Computed values

amorphous InGaZnO4 generated with a cooling rate of 270 K/ps, O atom (bonded to 1 In, 2 Ga and 1 Zn; 3.58 Å from the defect) at interstitial H (charge +1; as a hydroxyl; nearest metals Ga at 2.3 Å, Ga at 2.5 Å, In at 3.2 Å, Ga at 3.4 Å and In at 3.5 Å); LAK on r²SCAN geometries (remark: such values missed their lab check; a learned potential made the glass; includes a lasting rearrangement of the glass); C_Q(¹⁷O): -1.49 MHz